Computed values

Q: What does r2SCAN give for the 197Au Mössbauer effect in Pd3AgAu3 [P63/m]?
A: The Au quadrupole splitting is -0.24 mm/s, the gold electric field gradient (Vzz) is -2.08 ×10²¹ V/m² and the asymmetry parameter η of the Au EFG tensor is 0.77.

Task: estimate the r2SCAN result for the 193Ir Mössbauer effect in Y2IrSi2 [C2/m].
Answer: Ir quadrupole splitting 2.28 mm/s, iridium electric field gradient (Vzz) 13.3 ×10²¹ V/m² and asymmetry parameter η of the Ir EFG tensor 0.82

Q: What does r2SCAN+rVV10 give for the 197Au Mössbauer effect in AuZrF6 [P-1]?
A: The Au quadrupole splitting is -2.78 mm/s, the gold electric field gradient (Vzz) is -26.2 ×10²¹ V/m² and the asymmetry parameter η of the Au EFG tensor is 0.07.

Task: estimate the r2SCAN result for the 193Ir Mössbauer effect in Ca3IrGa3 [C2/m].
Answer: Ir quadrupole splitting 1.39 mm/s, iridium electric field gradient (Vzz) 8.27 ×10²¹ V/m² and asymmetry parameter η of the Ir EFG tensor 0.75

Q: What does r2SCAN give for the 197Au Mössbauer effect in TaNbAuC [R3m]?
A: The Au quadrupole splitting is -4.09 mm/s, the gold electric field gradient (Vzz) is -38.6 ×10²¹ V/m² and the asymmetry parameter η of the Au EFG tensor is 0.00.

Task: estimate the r2SCAN result for the 197Au Mössbauer spectrum of ScNiPdAu [I-4m2].
Answer: Au quadrupole splitting -2.70 mm/s, gold electric field gradient (Vzz) -25.4 ×10²¹ V/m² and asymmetry parameter η of the Au EFG tensor 0.00

Task: estimate the r2SCAN result for the 197Au Mössbauer effect in LaAuZn2Ga [Imm2].
Answer: Au quadrupole splitting 0.73 mm/s, gold electric field gradient (Vzz) 6.87 ×10²¹ V/m² and asymmetry parameter η of the Au EFG tensor 0.15

Task: estimate the r2SCAN result for the 197Au Mössbauer effect in CaAu2Ge2 [I4/mmm].
Answer: Au quadrupole splitting -2.73 mm/s, gold electric field gradient (Vzz) -25.8 ×10²¹ V/m² and asymmetry parameter η of the Au EFG tensor 0.00